Simulation summary

compound; symmetry; theory; result
hexagonal Mg3Rh2Cd3; #189; r2SCAN; "zz component of the Cd electric-field-gradient tensor in its principal axis system 12.1 ×10²¹ V/m²; asymmetry parameter of the electric field gradient at Cd 0.02"
hexagonal HfZrP2; #186; r2SCAN; "mean Hf Bader volume 13.2 Å^3; mean Zr Bader volume 13.6 Å^3; mean P Bader volume 23.2 Å^3"
orthorhombic La3Ag2Sn; #65; r2SCAN; "ρλ figure of merit along the worst transport axis 22.4 ×10⁻¹⁶ Ω m²; current spin polarization -4 %"
monoclinic (NH4)4P2O7; #15; r²SCAN+rVV10; bulk modulus K 42 GPa